{"compound": "LiBaSr3Bi3O12", "space_group": "R-3m", "method": "mBJ", "hole mass (harmonic mean over directions) [m_e]": 1.314}
{"compound": "hexagonal Y-Ir-Al compound Y2IrAl3", "space_group": "P6_3/mmc", "method": "optB88-vdW", "density of states within about 0.4 eV of the Fermi level [states/eV per atom]": 0.582}
{"compound": "rhombohedral HgAsP", "space_group": "R3m", "system": "(11-20) surface plane, 10.2 Å thick film", "method": "GW (G0W0@PBE)", "calculated smallest direct gap [eV]": 0.784}
{"compound": "rhombohedral lanthanum tungsten carbide (LaW8C9)", "space_group": "R3m", "system": "small pair separation", "method": "PBEsol", "density of states within about 0.4 eV of the Fermi level [states/eV per atom]": 0.303, "interaction energy of the pair (negative for attraction) [eV]": -3.088}